Calculated properties

Compound	Symmetry	System	Functional	Remark	Result	experimental value
Al3Ca3N5	P-1, #2	neutral N-site vacancy (V_N)	r²SCAN	-	change of the net moment by a vacancy 1 μB	-
ZnRu4Nb3	P4/mmm, #123	(100) surface	r²SCAN	-	surface energy 2.31 J/m2	-
Zn3CuRh2	Cmmm, #65	-	r²SCAN	-	calculated band gap 0.00 eV	-
CaNi2Ge2	I4/mmm	-	RPBE	-	adsorption energy of C by RPBE 2.853 eV; adsorption energy of CH3 by RPBE 0.64 eV; adsorption energy of C less that of CH3 by RPBE 2.21 eV	-
TiZr3O8	I-42m, #121	-	HSE06	-	calculated least direct gap 5.26 eV; calculated band gap with spin-orbit coupling 5.20 eV; density 5.67 g/cm³; energy above competing phases 34 meV/atom	-
AgIr17Mg36	P4/mmm, #123	-	r²SCAN	-	bulk modulus 82 GPa	-
SrCs2F4	I4/mmm, #139	-	r²SCAN	-	calculated band gap 6.49 eV	-
orthorhombic MgSiN2	Pna21	-	DD-RSH-CAM	-	calculated band gap 6.45 eV	band gap = 5.6 eV (X-ray emission and absorption)
Na2CdGeS4	Pmn21	(010) surface	r²SCAN	-	ionization energy 5.15 eV	-
Ga15Ir24La8As	Cmm2, #35	(110) surface	r²SCAN	-	surface energy 1.56 J/m2	-
CrGeS3	R-3, #148	-	r²SCAN+rVV10	-	calculated band gap 1.77 eV	-
Rh2SrSi2	I4/mmm, #139	-	r²SCAN	-	shear modulus 71 GPa; Young's modulus 170 GPa	-
TaLuPb2O6	I4/m, #87	-	HSE06	-	calculated band gap 3.12 eV	-
Ba4CaCu2O9C	Amm2, #38	-	r²SCAN+U+rVV10	-	volume 15.8 Å³/atom	-
AuAsN2	I-42d	(114) surface	r²SCAN	perhaps lowered by a distortion	surface energy 0.34 J/m2	-
Rh2NiTi	P4/mmm, #123	(100) surface	r²SCAN	-	surface energy 2.56 J/m2	-